Calculations on amorphous Ge22In13Se65 with r2SCAN meta-GGA (remark: a learned potential made the glass) yield a static dielectric constant of 11.287.

Calculations on amorphous Hf–La–Al–O (17.5 at.% Hf, 10.6 at.% La, 8.4 at.% Al and 63.5 at.% O) with r2SCAN meta-GGA (remark: a learned potential made the glass) yield a static dielectric constant of 18.420.

Calculations on amorphous Zr–La–Hf–O (20.2 at.% Zr, 8.7 at.% La, 5.9 at.% Hf and 65.2 at.% O) with r2SCAN meta-GGA (remark: a learned potential made the glass) yield a static dielectric constant of 23.742.

Calculations on amorphous Zr–Y–O–N (19.8 at.% Zr, 16.9 at.% Y, 60.2 at.% O and 3.2 at.% N) with r2SCAN meta-GGA (remark: a learned potential made the glass) yield a static dielectric constant of 20.643.

With r2SCAN meta-GGA, we obtain for amorphous Si–Al–Zr–O (16.6 at.% Si, 12.4 at.% Al, 6.4 at.% Zr and 64.6 at.% O) (remark: a learned potential made the glass) a static dielectric constant of 7.228.

Calculations on amorphous Si–Mg–B–Al–O–N (25 at.% Si, 7.4 at.% Mg, 4.9 at.% B, 3.7 at.% Al, 36.6 at.% O and 22.4 at.% N) with r2SCAN meta-GGA (remark: a learned potential made the glass) yield a static dielectric constant of 6.739.

Calculations on amorphous Si–Ca–P–Ti–O (25.1 at.% Si, 5.6 at.% Ca, 2.1 at.% P, 2.1 at.% Ti and 65.2 at.% O) with r2SCAN meta-GGA (remark: a learned potential made the glass) yield a static dielectric constant of 5.648.

Calculations on amorphous Hf–Zr–O–N (25.6 at.% Hf, 12 at.% Zr, 36.8 at.% O and 25.6 at.% N) with r2SCAN meta-GGA (remark: a learned potential made the glass) yield a static dielectric constant of 24.026.

With r2SCAN meta-GGA, we obtain for amorphous Si–Ba–B–Al–O–N (23.6 at.% Si, 8 at.% Ba, 5.5 at.% B, 5.1 at.% Al, 31.2 at.% O and 26.6 at.% N) (remark: a learned potential made the glass) a static dielectric constant of 8.348.

Calculations on amorphous Hf–La–Lu–O (21.7 at.% Hf, 7.5 at.% La, 6.4 at.% Lu and 64.3 at.% O) with r2SCAN meta-GGA (remark: a learned potential made the glass) yield a static dielectric constant of 19.057.

With r2SCAN meta-GGA, we obtain for amorphous Al–Si–Y–O (25.7 at.% Al, 8.1 at.% Si, 4.6 at.% Y and 61.6 at.% O) (remark: a learned potential made the glass) a static dielectric constant of 8.427.

Calculations on amorphous Hf–Al–Si–O (19.9 at.% Hf, 9.8 at.% Al, 5.2 at.% Si and 65 at.% O) with r2SCAN meta-GGA (remark: a learned potential made the glass) yield a static dielectric constant of 12.827.

Calculations on amorphous GeTeSe (atomic ratio Ge:Te:Se = 37:36:27) with r2SCAN meta-GGA (remark: a learned potential made the glass) yield a static dielectric constant of 20.449.

With r2SCAN meta-GGA, we obtain for amorphous Si–Ca–O (22.2 at.% Si, 16.7 at.% Ca and 61.1 at.% O) (remark: a learned potential made the glass) a static dielectric constant of 7.328.

With r2SCAN meta-GGA, we obtain for amorphous Ge30Se52S18 (remark: a learned potential made the glass) a static dielectric constant of 7.506.

Calculations on amorphous GeSbTe (atomic ratio Ge:Sb:Te = 14:11:75) with r2SCAN meta-GGA (remark: a learned potential made the glass) yield a static dielectric constant of 37.869.

Calculations on amorphous Si–La–O (30.8 at.% Si, 3 at.% La and 66.2 at.% O) with r2SCAN meta-GGA (remark: a learned potential made the glass) yield a static dielectric constant of 5.351.

With r2SCAN meta-GGA, we obtain for amorphous Hf41Ti35Y24 oxide (remark: a learned potential made the glass) a static dielectric constant of 22.677.

With r2SCAN meta-GGA, we obtain for amorphous Al69Ta13Zr10Sc8 oxide (remark: a learned potential made the glass) a static dielectric constant of 13.025.

Calculations on amorphous Al–Hf–O (20.6 at.% Al, 16.2 at.% Hf and 63.2 at.% O) with r2SCAN meta-GGA (remark: a learned potential made the glass) yield a static dielectric constant of 14.472.

Calculations on amorphous Ta–Te–O (22 at.% Ta, 7.7 at.% Te and 70.3 at.% O) with r2SCAN meta-GGA (remark: a learned potential made the glass) yield a static dielectric constant of 19.729.

With r2SCAN meta-GGA, we obtain for amorphous Si15Sn9Se76 (remark: a learned potential made the glass) a static dielectric constant of 8.841.

Calculations on amorphous Ga73Si27 oxide with r2SCAN meta-GGA (remark: a learned potential made the glass) yield a static dielectric constant of 8.608.

Calculations on amorphous Ge–Si–Bi–O (24.5 at.% Ge, 5.1 at.% Si, 4.4 at.% Bi and 65.9 at.% O) with r2SCAN meta-GGA (remark: a learned potential made the glass) yield a static dielectric constant of 5.945.

Calculations on amorphous Al–Si–Y–O–N (13.9 at.% Al, 13.2 at.% Si, 11.6 at.% Y, 54.5 at.% O and 6.7 at.% N) with r2SCAN meta-GGA (remark: a learned potential made the glass) yield a static dielectric constant of 9.654.

Calculations on amorphous Zr–Ti–O (20.7 at.% Zr, 12.7 at.% Ti and 66.7 at.% O) with r2SCAN meta-GGA (remark: a learned potential made the glass) yield a static dielectric constant of 25.133.

Calculations on amorphous Si–Ca–B–O–N (36.5 at.% Si, 3.4 at.% Ca, 2.5 at.% B, 12.1 at.% O and 45.5 at.% N) with r2SCAN meta-GGA (remark: a learned potential made the glass) yield a static dielectric constant of 8.148.

With r2SCAN meta-GGA, we obtain for amorphous Al–Nb–Hf–O (21.7 at.% Al, 7.8 at.% Nb, 6.1 at.% Hf and 64.3 at.% O) (remark: a learned potential made the glass) a static dielectric constant of 13.427.

With r2SCAN meta-GGA, we obtain for amorphous Ta–Lu–Al–O (17.8 at.% Ta, 11.5 at.% Lu, 3.6 at.% Al and 67.1 at.% O) (remark: a learned potential made the glass) a static dielectric constant of 15.940.

Calculations on amorphous Al–Hf–Mg–O (29.6 at.% Al, 5.2 at.% Hf, 5.2 at.% Mg and 60 at.% O) with r2SCAN meta-GGA (remark: a learned potential made the glass) yield a static dielectric constant of 10.262.

Calculations on amorphous Si–Ge–Na–B–O (20.4 at.% Si, 8.7 at.% Ge, 5.5 at.% Na, 1.8 at.% B and 63.6 at.% O) with r2SCAN meta-GGA (remark: a learned potential made the glass) yield a static dielectric constant of 5.121.

Calculations on amorphous Ta–Ti–Zr–O (19.3 at.% Ta, 7.8 at.% Ti, 3 at.% Zr and 69.9 at.% O) with r2SCAN meta-GGA (remark: a learned potential made the glass) yield a static dielectric constant of 22.573.